DFT results

With r2SCAN meta-GGA, we obtain for SrLa₂TiN₄ (space group #63) a ΔE(VB1–VB2) of 0.00 eV.

With r2SCAN meta-GGA, we obtain for CaTa4O11 (space group P6322) a ΔE(VB1–VB2) of 0.00 eV.

With r2SCAN+rVV10, we obtain for Fr₂Ag₂HfSe₄ (space group #21) a ΔE(VB1–VB2) of 0.12 eV.

Calculations on C₁₄H₂₀Br₂O₂ (space group #14) with r2SCAN+rVV10 yield a ΔE(VB1–VB2) of 0.00 eV.

With r2SCAN+rVV10, we obtain for Pb₃Sb₂Te₂S₄ (space group #166) a ΔE(VB1–VB2) of 0.56 eV.

Calculations on RbCeAlS₄ (space group #11) with r2SCAN+rVV10 yield a ΔE(VB1–VB2) of 0.48 eV.

Calculations on C₉H₆N₆ (space group #2) with r2SCAN+rVV10 yield a ΔE(VB1–VB2) of 0.17 eV.

With r2SCAN meta-GGA, we obtain for LiZn₄As₃ (space group #166) a ΔE(VB1–VB2) of 0.00 eV.

With r2SCAN+rVV10, we obtain for KCaI₂Br (space group #11) a ΔE(VB1–VB2) of 0.15 eV.

Calculations on CsBa(BH₄)₃ (space group #18) with r2SCAN meta-GGA yield a ΔE(VB1–VB2) of 0.00 eV.

Calculations on ZrHTeBr (space group #160) with r2SCAN+rVV10 yield a ΔE(VB1–VB2) of 0.17 eV.

Calculations on Mg₆ZrO₈ (space group #225) with r2SCAN meta-GGA yield a ΔE(VB1–VB2) of 0.00 eV.